{"formula": "NiAc₂CeO₆", "sg": "C2/m", "xc": "r²SCAN+U", "average net Bader charge per Ce atom [e]": 2.25, "average net Bader charge per Ni atom [e]": 1.32, "average net Bader charge per Ac atom [e]": 2.26, "average net Bader charge per O atom [e]": -1.35}
{"formula": "Zn₂PdZr₃", "sg": "P4/mmm", "xc": "DFT (r2SCAN)", "average net Bader charge per Zr atom [e]": 1.23, "average net Bader charge per Pd atom [e]": -1.53, "average net Bader charge per Zn atom [e]": -1.08}
{"formula": "Sn3As2S6", "sg": "P-3", "xc": "r²SCAN+rVV10", "average net Bader charge per Sn atom [e]": 1.12, "average net Bader charge per As atom [e]": 0.79, "average net Bader charge per S atom [e]": -0.82}
{"formula": "BeBiRbS₃", "sg": "P2₁/m", "xc": "r²SCAN+rVV10", "average net Bader charge per Rb atom [e]": 0.83, "average net Bader charge per Bi atom [e]": 1.38, "average net Bader charge per Be atom [e]": 1.67, "average net Bader charge per S atom [e]": -1.29}